DFT results

compound, space group, lab value, method, remark, result
AuCl₆Cs₂P, No. 123, -, LDA, "doubtful: the k-mesh, or the interpolation on it, may be too coarse", DOS at EF 0.141 states/eV per atom
Al4GeO8, C2/m, Al4GeO8 (phase not stated): density = 3.63 g/cm³, GGA-PBEsol, -, "density 3.954 g/cm^3; nearest-neighbor distance averaged over all atoms 1.801 angstrom; lattice constant a 11.73 angstrom; length of lattice vector b 2.924 angstrom; length of lattice vector c 9.162 angstrom; ∠(a, c) of the conventional cell 124.4 deg"